Crystal; Symmetry; Case; Theory; Result
MnFeCo2; P2/m; +1.2% biaxial strain in the (010) plane; MEAM (force field); "energy relative to the unstrained structure 3.273 meV per atom; ⟨σ∥⟩ (tension positive) 3.746 GPa"
Cr3Co3Ir2; P-6m2; -0.8% biaxial strain in the (0001) plane; PET-MAD-S 1.6 (machine-learned potential); "energy relative to the unstrained structure 1.941 meV per atom; ⟨σ∥⟩ (tension positive) -3.498 GPa"
IrCo3GeSi3; R3; +3% uniaxial strain along [11-20], other dimensions held; SevenNet-0 (machine-learned potential); "energy relative to the unstrained structure 7.550 meV per atom; σ_uniaxial (tensile > 0) 6.183 GPa"
Hf3NbO8; Amm2; -1% uniaxial strain along [010]; DFT (PBEsol); "energy relative to the unstrained structure 0.900 meV per atom; σ_uniaxial (tensile > 0) -2.544 GPa"
Sc2GaAlO6; Cm; +3.6% biaxial strain in the (100) plane; PET-OMat-S (machine-learned potential); "energy relative to the unstrained structure 14.96 meV per atom; ⟨σ∥⟩ (tension positive) 5.704 GPa"
PdNi3Ge2Si2; Pm; -2% uniaxial strain along [100]; PET-OMat-S (machine-learned potential); "energy relative to the unstrained structure 1.529 meV per atom; σ_uniaxial (tensile > 0) -1.770 GPa"
SnSi5C4Ge2; Cm; +1.5% biaxial strain in the (010) plane; SevenNet-l3i5 (machine-learned potential); "energy relative to the unstrained structure 4.765 meV per atom; ⟨σ∥⟩ (tension positive) 3.458 GPa"
AgO4I; I-42m; -1% biaxial strain in the (001) plane; PBE+D3(BJ); "energy relative to the unstrained structure 0.833 meV per atom; ⟨σ∥⟩ (tension positive) -0.724 GPa"